r²SCAN+rVV10 gives RbOsH₂Cl₈ (space group P1̄) an abs(m_spin) on Os (SOC) of 1.54 μB.
r²SCAN+U predicts that CsTl2FeF6 (space group P21/c) has an abs(m_spin) on Fe (SOC) of 4.09 μB.
r2SCAN meta-GGA gives TiFeRhPt (space group I4̄m2) an abs(m_spin) on Ti (SOC) of 0.35 μB, an abs(m_spin) on Fe (SOC) of 3.13 μB, an abs(m_spin) on Rh (SOC) of 0.34 μB, an abs(m_spin) on Pt (SOC) of 0.16 μB and a spin contribution to the total magnetic moment with SOC of 3.05 μB per formula unit.
r2SCAN meta-GGA predicts that CuRhTeO₆ (space group P3̄1c) has an abs(m_spin) on Cu (SOC) of 0.77 μB, an abs(m_spin) on Rh (SOC) of 0.42 μB and a spin contribution to the total magnetic moment with SOC of 1.99 μB per formula unit.